Simulation summary

crystal	space group	case	method	remark	⁴⁵Sc HFC principal component A$_{ii}$ (smallest by absolute value) [MHz]	scandium-45 principal hyperfine parameter of second-largest magnitude [MHz]	principal ⁴⁵Sc hyperfine coupling constant (largest in magnitude) [MHz]	core spin-polarisation part of the isotropic HFCC of scandium-45 [MHz]
4H-silicon carbide	-	Sc on the Si site adjacent to vanadium on the Si site, 4H polytype, charge +1, spin 1/2, on the quasi-cubic site of Si and the quasi-cubic site of Si, about C1 symmetry, nucleus: Sc with 5 C at 2.08 to 2.94 Å, part of the defect, 2.17 Å from the atom with the most spin	HSE	transition-metal guests' couplings missed their lab check	43.4	46.0	134	-14.7
monoclinic zirconia	-	($\mathrm{N_{O}}$ + $\mathrm{Sc_{Zr}}$) complex, charge -1, spin 1/2, on the O site with 4 Zr at a mean 2.21 Å, about C1 symmetry, nucleus: Sc with 6 O at 2.03 to 2.26 Å and 1 N at 2.56 Å, part of the defect, 2.56 Å from the atom with the most spin	HSE	transition-metal guests' couplings missed their lab check; this charge is never the stable one	-6.86	-7.12	9.52	-1.93
MgO	Fm-3m	Sc on Mg's site next to Sc on Mg's site, charge +1, spin 1/2, about D2h symmetry, nucleus: Sc with 6 O at 2.11 to 2.17 Å, part of the defect and with the most spin, mean of 2 alike	HSE	transition-metal guests' couplings missed their lab check; the orbital term is left out, and may be large	-24.7	-36.5	-93.4	-73.0